[WC] MgYRh₂Si₂ (magnesium yttrium rhodium silicide) (space group P-3m1, no. 164): N(E) within ~0.2 eV of E_F = 0.429 states/eV per atom
[PET-OMat-S (machine-learned potential)] Pt₃Te₂ (platinum telluride) (space group R32, no. 155): heat of formation = -0.2 eV/atom
[optB88-vdW] Sc4SiPS2 (space group Cmme): calculated band-gap energy = 0.0 eV
[r²SCAN] CoRu2Sb (space group Fm-3m): elastic stiffness coefficient c12 = 175.3 GPa, elastic stiffness coefficient c44 = 112.9 GPa, maximum atom-resolved spin moment = 1.963 μB, Hill-averaged Poisson ratio = 0.313, longitudinal sound velocity v_l (polycrystalline) = 5.682 km s⁻¹, isotropic aggregate V_S = 2.964 km s⁻¹
[OFR2] intermetallic SrMgCu₄Sn₂ (space group R-3m, no. 166) (remark: doubtful: it includes the strain energy of another functional's geometry): heat of formation = -0.1 eV/atom
[PET-MAD-S 1.6 (machine-learned potential)] Nb₄InGaC₂ (niobium indium gallium carbide) (space group P-6m2, no. 187), under biaxial strain of -1.6% in the (0001) plane: strain energy = 6.584 meV per atom, mean in-plane stress σ_∥ (positive = tensile) = -4.479 GPa
[r²SCAN] IrAuS₄ (iridium gold sulfide) (space group P2/m, no. 10), under biaxial strain of +0.75% in the (001) plane: calculated band-gap energy = 0.7 eV
[r²SCAN] KLiCdSe₂ (potassium lithium cadmium selenide) (space group C2/m, no. 12): directional harmonic mean hole mass ⟨1/m_h*⟩⁻¹ = 0.657 mₑ